DFT results

With r2SCAN+SOC, we obtain for MnPd5In4 (P4/mmm) a magnetic anisotropy constant of -0.11 MJ/m³ and a magnetic anisotropy energy of -0.12 meV per magnetic atom.